Computed values

gaseous HfCp(OMe)2⁺, singlet, cation of: (cyclopentadienyl)dimethoxohafnium by ωB97X-D3(BJ) → Hirshfeld charge on the Hf atom 0.98 e, Hirshfeld charge on the cyclopentadienyl ligand 0.21 e, Hirshfeld charge on each methoxo ligand -0.10 e
gaseous Hf(NH2)(NMe2)3⁺, doublet, cation of: amidotris(dimethylamido)hafnium by ωB97X-D3(BJ) → Hirshfeld charge on the Hf atom 0.78 e, Hirshfeld charge on the amido ligand -0.13 e, least positive Hirshfeld charge on one dimethylamido ligand -0.02 e, most positive Hirshfeld charge on one dimethylamido ligand 0.39 e, Hirshfeld spin population on the Hf atom -0.01, Hirshfeld spin population on the amido ligand 0.00
gaseous HfBr(NMe2), name: bromo(dimethylamido)hafnium by ωB97X-D3(BJ) → Hirshfeld charge on the Hf atom 0.35 e, Hirshfeld charge on the Br atom -0.23 e, Hirshfeld charge on the dimethylamido ligand -0.12 e
gaseous HfF4(AsH3)⁺, doublet, in loosely held pieces, cation of: (arsine)tetrafluorohafnium by ωB97X-D3(BJ) → Hirshfeld charge on the Hf atom 1.12 e, least positive Hirshfeld charge on one F atom -0.24 e, most positive Hirshfeld charge on one F atom -0.23 e, Hirshfeld spin population on the Hf atom 0.01, lowest Hirshfeld spin population on one F atom 0.00, highest Hirshfeld spin population on one F atom 0.06
gaseous HfOBr⁻, singlet, anion of: bromooxohafnium by ωB97X-D3(BJ) → Hirshfeld charge on the Hf atom -0.05 e, Hirshfeld charge on the O atom -0.57 e, Hirshfeld charge on the Br atom -0.38 e
gaseous HfS⁺, doublet, cation of: hafnium monosulfide by ωB97X-D3(BJ) → Hirshfeld charge on the Hf atom 1.14 e, Hirshfeld charge on the S atom -0.14 e, Hirshfeld spin population on the Hf atom 0.99, Hirshfeld spin population on the S atom 0.01
gaseous HfCl(NH2)3⁻, doublet, anion of: triamidochlorohafnium by ωB97X-D3(BJ) (remark: the ion is at best metastable) → Hirshfeld charge on the Hf atom 0.31 e, Hirshfeld charge on the Cl atom -0.41 e, Hirshfeld charge on each amido ligand -0.30 e, Hirshfeld spin population on the Hf atom 0.87, Hirshfeld spin population on the Cl atom 0.04, Hirshfeld spin population on each amido ligand 0.04
gaseous HfH3(SH), name: trihydrido(sulfanyl)hafnium by ωB97X-D3(BJ) → Hirshfeld charge on the Hf atom 0.68 e, Hirshfeld charge on each lone H on the central Hf -0.18 e, Hirshfeld charge on the sulfanyl ligand -0.12 e
gaseous HfCl4(thf)⁺, doublet, cation of: tetrachloro(tetrahydrofuran)hafnium by ωB97X-D3(BJ) → Hirshfeld charge on the Hf atom 0.67 e, least positive Hirshfeld charge on one Cl atom -0.10 e, most positive Hirshfeld charge on one Cl atom 0.07 e, Hirshfeld charge on the tetrahydrofuran ligand 0.46 e, Hirshfeld spin population on the Hf atom 0.01, lowest Hirshfeld spin population on one Cl atom 0.00
gaseous HfCpF3⁻, doublet, anion of: (cyclopentadienyl)trifluorohafnium by ωB97X-D3(BJ) (remark: the ion is at best metastable) → Hirshfeld charge on the Hf atom 0.47 e, Hirshfeld charge on the cyclopentadienyl ligand -0.39 e, least positive Hirshfeld charge on one F atom -0.37 e, most positive Hirshfeld charge on one F atom -0.36 e, Hirshfeld spin population on the Hf atom 0.75, Hirshfeld spin population on the cyclopentadienyl ligand 0.18
gaseous Hf(NEt2)2⁺, doublet, rearranged, cation of: bis(diethylamido)hafnium by ωB97X-D3(BJ) → Hirshfeld charge on the Hf atom 0.67 e, Hirshfeld spin population on the Hf atom 0.88
gaseous HfOF2, name: difluorooxohafnium by ωB97X-D3(BJ) → Hirshfeld charge on the Hf atom 1.12 e, Hirshfeld charge on the O atom -0.51 e, Hirshfeld charge on each F atom -0.30 e
gaseous HfMeF⁻, doublet, anion of: fluoro(methyl)hafnium by ωB97X-D3(BJ) → Hirshfeld charge on the Hf atom -0.23 e, Hirshfeld charge on the methyl ligand -0.42 e, Hirshfeld charge on the F atom -0.35 e, Hirshfeld spin population on the Hf atom 0.98, Hirshfeld spin population on the methyl ligand 0.02, Hirshfeld spin population on the F atom 0.00
gaseous Hf(SiMe3)(OMe)3, name: trimethoxo(trimethylsilyl)hafnium by ωB97X-D3(BJ) → Hirshfeld charge on the Hf atom 0.73 e, Hirshfeld charge on the trimethylsilyl ligand -0.14 e, Hirshfeld charge on each methoxo ligand -0.20 e
gaseous HfF3(OH)⁺, doublet, cation of: trifluoro(hydroxo)hafnium by ωB97X-D3(BJ) → Hirshfeld charge on the Hf atom 1.25 e, Hirshfeld charge on each F atom -0.20 e, Hirshfeld charge on the hydroxo ligand 0.36 e, Hirshfeld spin population on the Hf atom 0.03, Hirshfeld spin population on each F atom 0.00, Hirshfeld spin population on the hydroxo ligand 0.96
gaseous HfBr(NMe2)2⁻, singlet, anion of: bromobis(dimethylamido)hafnium by ωB97X-D3(BJ) → Hirshfeld charge on the Hf atom 0.11 e, Hirshfeld charge on the Br atom -0.39 e, Hirshfeld charge on each dimethylamido ligand -0.35 e
gaseous Hf(OMe)2, name: dimethoxohafnium by ωB97X-D3(BJ) → Hirshfeld charge on the Hf atom 0.43 e, Hirshfeld charge on each methoxo ligand -0.22 e
gaseous HfF4(NCMe)⁺, doublet, rearranged, cation of: (acetonitrile)tetrafluorohafnium by ωB97X-D3(BJ) → Hirshfeld charge on the Hf atom 1.19 e, least positive Hirshfeld charge on one F atom -0.22 e, most positive Hirshfeld charge on one F atom 0.04 e, Hirshfeld spin population on the Hf atom 0.05, lowest Hirshfeld spin population on one F atom 0.00, highest Hirshfeld spin population on one F atom 0.04
gaseous HfCp2(OH)2, name: bis(cyclopentadienyl)dihydroxohafnium by ωB97X-D3(BJ) → Hirshfeld charge on the Hf atom 0.60 e, Hirshfeld charge on each cyclopentadienyl ligand -0.04 e, Hirshfeld charge on each hydroxo ligand -0.26 e
gaseous Hf(MeCp)Me, name: methyl(methylcyclopentadienyl)hafnium by ωB97X-D3(BJ) → Hirshfeld charge on the Hf atom 0.37 e, Hirshfeld charge on the methylcyclopentadienyl ligand -0.10 e, Hirshfeld charge on the methyl ligand -0.27 e
gaseous HfMeCl2, name: dichloro(methyl)hafnium by ωB97X-D3(BJ) → Hirshfeld charge on the Hf atom 0.61 e, Hirshfeld charge on the methyl ligand -0.18 e, Hirshfeld charge on each Cl atom -0.22 e, Hirshfeld spin population on the Hf atom 0.93, Hirshfeld spin population on the methyl ligand 0.03, Hirshfeld spin population on each Cl atom 0.02
gaseous HfF3, name: hafnium trifluoride by ωB97X-D3(BJ) → Hirshfeld charge on the Hf atom 0.85 e, Hirshfeld charge on each F atom -0.28 e, Hirshfeld spin population on the Hf atom 0.97, Hirshfeld spin population on each F atom 0.01
gaseous Hf(OMe)4(CO), name: carbonyltetramethoxohafnium by ωB97X-D3(BJ) → Hirshfeld charge on the Hf atom 0.81 e, least positive Hirshfeld charge on one methoxo ligand -0.24 e, most positive Hirshfeld charge on one methoxo ligand -0.22 e, Hirshfeld charge on the carbonyl ligand 0.11 e
gaseous HfCl3(OEt)⁺, doublet, cation of: trichloro(ethoxo)hafnium by ωB97X-D3(BJ) → Hirshfeld charge on the Hf atom 0.81 e, Hirshfeld charge on each Cl atom -0.09 e, Hirshfeld charge on the ethoxo ligand 0.45 e, Hirshfeld spin population on the Hf atom 0.01, Hirshfeld spin population on each Cl atom 0.00, Hirshfeld spin population on the ethoxo ligand 0.95
gaseous Hf(SiCl3)Cl3, name: trichloro(trichlorosilyl)hafnium by ωB97X-D3(BJ) → Hirshfeld charge on the Hf atom 0.59 e, Hirshfeld charge on the trichlorosilyl ligand -0.16 e, Hirshfeld charge on each lone Cl on the central Hf -0.15 e
gaseous HfO(OH)2⁻, doublet, anion of: dihydroxooxohafnium by ωB97X-D3(BJ) → Hirshfeld charge on the Hf atom 0.26 e, Hirshfeld charge on the lone O on the central Hf -0.63 e, Hirshfeld charge on each hydroxo ligand -0.32 e, Hirshfeld spin population on the Hf atom 0.96, Hirshfeld spin population on the lone O on the central Hf 0.00, Hirshfeld spin population on each hydroxo ligand 0.02
gaseous HfH(vinyl)3⁺, doublet, rearranged, cation of: hydridotrivinylhafnium by ωB97X-D3(BJ) → Hirshfeld charge on the Hf atom 0.79 e, Hirshfeld spin population on the Hf atom 0.44
gaseous HfCl2(OH), name: dichloro(hydroxo)hafnium by ωB97X-D3(BJ) → Hirshfeld charge on the Hf atom 0.62 e, Hirshfeld charge on each Cl atom -0.22 e, Hirshfeld charge on the hydroxo ligand -0.17 e, Hirshfeld spin population on the Hf atom 0.95, Hirshfeld spin population on each Cl atom 0.02, Hirshfeld spin population on the hydroxo ligand 0.01
gaseous HfOI⁺, singlet, cation of: iodooxohafnium by ωB97X-D3(BJ) → Hirshfeld charge on the Hf atom 1.29 e, Hirshfeld charge on the O atom -0.37 e, Hirshfeld charge on the I atom 0.08 e
gaseous HfCp2(OH), name: bis(cyclopentadienyl)(hydroxo)hafnium by ωB97X-D3(BJ) → Hirshfeld charge on the Hf atom 0.43 e, least positive Hirshfeld charge on one cyclopentadienyl ligand -0.09 e, most positive Hirshfeld charge on one cyclopentadienyl ligand -0.08 e, Hirshfeld charge on the hydroxo ligand -0.26 e, Hirshfeld spin population on the Hf atom 0.73, lowest Hirshfeld spin population on one cyclopentadienyl ligand 0.12
gaseous Hf(NEt2)4⁺, doublet, cation of: tetrakis(diethylamido)hafnium by ωB97X-D3(BJ) → Hirshfeld charge on the Hf atom 0.68 e, least positive Hirshfeld charge on one diethylamido ligand -0.04 e, most positive Hirshfeld charge on one diethylamido ligand 0.40 e, Hirshfeld spin population on the Hf atom 0.01, lowest Hirshfeld spin population on one diethylamido ligand 0.00, highest Hirshfeld spin population on one diethylamido ligand 0.93
gaseous HfEt(NMe2)2⁺, singlet, rearranged, cation of: bis(dimethylamido)(ethyl)hafnium by ωB97X-D3(BJ) → Hirshfeld charge on the Hf atom 0.92 e